## interstitial-type H defect near the boundary of non-crystalline La₂O₃ on non-crystalline SiO₂, z = 1.6 Å into a-La₂O₃ (z = 0 at interface 1), bonding neighbors: q = +1, 1 La + 1 O, and q = -1, 3 La
HISS results
remark: one site in one model; shallow levels aren't counted; its depth differs with its charge
stable charge with the Fermi level at the VBM of amorphous La2O3: 1 e
stable charge with the Fermi level at the CBM of amorphous La2O3: -1 e